First-principles data

## (010)-oriented orthorhombic Ta₃Mo₂Rh surface [Cmmm], slab thickness = 13.4 Å
DFT-PBEsol results
surface energy: 3.40 J/m²

## (112̄0)-oriented trigonal YGaN₂ surface [P3m1], slab thickness = 7.0 Å
rSCAN results
remark: doubtful: it includes the strain energy of another functional's geometry
surface energy: 0.87 J/m²

## (110)-oriented tetragonal CrCuAl surface [P4/nmm], slab thickness = 8.3 Å
SevenNet-l3i5 (machine-learned potential) results
surface energy: 1.70 J/m²

## (112̄0)-oriented hexagonal Mg₄IrRhGe₂ surface [P6̄m2], slab thickness = 8.5 Å
DFT-HSE06 results
remark: doubtful: it includes the strain energy of another functional's geometry
surface energy: 1.27 J/m²

## (010)-oriented monoclinic K₃LaF₆ surface [C2/m], slab thickness = 13.3 Å
DFT-PBEsol results
surface energy: 0.23 J/m²

## (100)-oriented monoclinic Ba₂MnB₂O₆ surface [C2/m], slab thickness = 12.5 Å
DFT-PBEsol results
remark: not the ground state
surface energy: 0.69 J/m²

## (001)-oriented monoclinic Ca₄IrCu surface [C2/c], slab thickness = 5.3 Å
HISS results
remark: doubtful: it includes the strain energy of another functional's geometry
surface energy: 0.41 J/m²

## Pd8Ag [I4/mmm], (110) surface, 11.7 Å film
DFT-PBEsol results
surface energy: 1.91 J/m²